{"formula": "monoclinic indium aluminum telluride (InAl2Te3)", "sg": "#12", "xc": "rVV10", "hole mass (harmonic mean over directions) [m_e]": 0.397, "shear modulus (Hill average) [GPa]": 12.25, "Young's modulus (Hill average) [GPa]": 31.20, "highest zone-centre vibration of the computed cell [cm⁻¹]": 398.5, "Poisson's ratio (Hill average)": 0.274}
{"formula": "orthorhombic PbMg2S2Se", "sg": "#36", "xc": "hybrid DFT (HSE06)", "remark": "without LO-TO splitting", "highest zone-center phonon frequency [cm⁻¹]": 358}